compound  symmetry  system  functional  result
CdSiS3  -  2D sheet  DFT (PBE)  DOS(E_F) 0.328 states/eV per atom
SnCdZn3Ag3  Pmm2  +0.8% isotropic strain within the (100) plane  DFT (PBEsol)  longest center-to-vertex distance in the Sn coordination polyhedron 3.349 Å; strain perpendicular to the (100) plane -1.306 %